Computed values

Zr$_{2}$PtPdAl$_{2}$ [P$\bar{6}$m2, #187], neutral V$_\text{Pt}$ defect, supercell of 36 atoms by r2SCAN+rVV10 → density of states within about 0.4 eV of the Fermi energy 0.578 states/eV per atom
ordered TaW$_{0.2}$Mo$_{0.8}$ [P4/mmm, #123] by GGA-PBEsol (remark: without LO-TO splitting) → top zone-centre optical mode 244 1/cm
MgCd$_{2}$STe$_{2}$ (010) surface [Cm, #8], t$_{film}$ = 11.0 Å by PET-MAD-S 1.6 (machine-learned potential) → surface energy 0.3 J/m²
V$_{3}$Ir (110) surface [Fm$\bar{3}$m, #225], t$_{film}$ = 6.3 Å by r²SCAN → E$_{vac}$ − E$_{F}$ 4.7 eV
La$_{5}$As$_{4}$S (110) surface [I4/mmm, #139], t$_{film}$ = 9.1 Å by r²SCAN → mean nearest-neighbour distance 2.997 Å, film thickness t from the outermost nuclear positions 6.208 Å, minimum interatomic distance 2.865 Å
Zn$_{6}$S$_{3}$Se$_{2}$Te [C222, #21], neutral V$_\text{S}$ defect (site 1 of 2), vs. pure elements, 24 atoms/cell by WC (remark: doubtful: it includes the strain energy of another functional's geometry) → energy of formation 3.7 eV
NiTeO$_{4}$ (110) surface [Imma, #74], t$_{film}$ = 4.3 Å by r²SCAN (remark: not the ground state) → surface energy 0.8 J/m²
MgYAu$_{2}$ [P4/mmm, #123] by r²SCAN → formation enthalpy -0.8 eV per atom
TlCrOsO$_{6}$ (11$\bar{2}$0) surface [P312, #149], t$_{film}$ = 10.2 Å by HISS → computed bandgap 0.7 eV
PdAgSn$_{2}$ (11$\bar{2}$0) surface [P$\bar{3}$m1, #164], t$_{film}$ = 10.4 Å by HSE03 → density of states within about 0.2 eV of the Fermi energy 0.376 states/eV per atom
La$_{4}$TeSe$_{2}$S$_{5}$ [P1, #1] by GAM → mixing energy relative to La$_{4}$Se$_{3}$S$_{5}$ and La$_{4}$Te$_{3}$S$_{5}$ in the P1 structure 19.15 meV per atom
SnGeSi$_{2}$O$_{8}$ [P1, #1] by DFT-LDA (remark: doubtful: it includes the strain energy of another functional's geometry) → mixing energy relative to GeSiO$_{4}$ and SnSiO$_{4}$ in the Cc structure 5.008 meV per atom
PtCaH₄ [Immm], (100) face, 9.6 Å film by TM (remark: doubtful: it includes the strain energy of another functional's geometry) → surface energy 0.7 J/m²
Zn$_{3}$Se$_{2}$Te (100) surface [I$\bar{4}$m2, #119], t$_{film}$ = 4.1 Å by r²SCAN → surface energy 0.3 J/m²
Ca$_{3}$YAl$_{8}$ [P3m1, #156], Sc$_\text{Ca}$ defect (next to 12 Al and 4 Ca), site fraction 1/9 by MACE-MPA-0 (machine-learned potential) → substitution energy E$_{sub}$ -0.1 eV
Fe$_{3}$Pd$_{5}$ [Cmmm, #65], neutral V$_\text{Pd}$ defect (site 1 of 3), supercell size: 32 atoms, chemical potential limit: Fe-rich by r²SCAN → energy of formation 1.5 eV
In2SbSe [P4/mmm] by MACE-MPA-0 (machine-learned potential) → second-order elastic constant C$_{44}$ 17.81 GPa, ν$_{H}$ 0.296, longitudinal sound speed in the polycrystalline material 3.384 km/s, shear sound speed (polycrystalline) 1.821 km/s, elastic Debye temperature θ$_{D}$ 201.3 K
SrCuW$_{2}$O$_{8}$ [P$\bar{1}$, #2], La$_\text{Sr}$ defect, site fraction 1/4 by r²SCAN (remark: doubtful: two programs disagree under PBEsol) → total spin moment per cell 3 μB
CdZnSiO$_{4}$ [Cm, #8], In$_\text{Zn}$ defect (3-fold site), site fraction 1/4 by PBEsol+D3(BJ) → computed max. energy gap near E$_{F}$ 0.781 eV, computed E$_{LUMO}$ − E$_{HOMO}$ 0.000 eV
Zr$_{8}$GaCo$_{3}$ [P422, #89] by r2SCAN+rVV10 → formation enthalpy -0.2 eV per atom
YB$_{4}$ [P4/mbm, #127], O$_\text{B}$ defect (site 1 of 3), site fraction 1/32 by BEEF-vdW → density of states within about 0.4 eV of the Fermi energy 0.155 states/eV per atom
Hf$_{2}$MnB$_{2}$ [P4/mbm, #127] by SevenNet-l3i5 (machine-learned potential) → second-order elastic constant C$_{44}$ 129.5 GPa, ν$_{H}$ 0.291, longitudinal sound speed in the polycrystalline material 5.441 km/s, shear sound speed (polycrystalline) 2.956 km/s, elastic Debye temperature θ$_{D}$ 422.9 K
BaCaZnAs$_{2}$ (110) surface [Cmc2$_{1}$, #36], t$_{film}$ = 12.5 Å by TM → ionization energy 2.9 eV
CdHg2SeO6 [P-1], N substituting for O (site 1 of 6), 1 in 24 by HSE → substitution energy E$_{sub}$ 4.6 eV